Computed values

Task: estimate the r2SCAN meta-GGA result for an O atom (bonded to 1 In and 3 Ga at 1.84 to 2.33 Å) in a-InGaZnO4 cooled at a rate of 3 × 10¹² K/s (pristine, quenched model 8) (remark: such values missed their lab check; a learned potential made the glass).
Answer: nuclear quadrupole coupling constant C_Q of ¹⁷O 3.51 MHz and quadrupolar asymmetry parameter ηQ 0.27